DFT results

HISS predicts that self-trapped holes (a peroxide at charge +2) in amorphous Ga-Zn oxide (Ga:Zn = 1:5) (on atoms within a few Å of an O site at the top of the valence band, originally bonded to Zn at 1.91 Å, Zn at 1.92 Å, Zn at 2.06 Å, Zn at 2.08 Å) (remark: a learned potential made the glass; not checked against measurements, and a related check on crystals missed; a single hole may be bound too weakly; one site in one model; a lower form of another sort isn't counted) has a correlation energy U of -0.47 eV. rev-vdW-DF2 predicts that the reaction CH3C(CH)NH* → CH3C(CH)N* + H* on Al/Ni-terminated NiAl(110) (remark: this method missed its lab check) has a barrier height from the adsorbed reactant to the transition state of 1.31 eV.